| compound | symmetry | case | theory | remark | dissociation barrier of adsorbed N$_2$ (RPBE) [eV] | final-state energy E$_{FS}$ for N$_2$ dissociation (adjacent fragments, RPBE) [eV] | DFT-RPBE transition state energy for dissociative chemisorption of N$_2$ [eV] |
|---|---|---|---|---|---|---|---|
| tetragonal Th$_4$AlGe | I422, No. 97 | (211) surface plane | RPBE | on the ThAl side of (211), next to Th | 0.57 | -4.57 | -2.297 |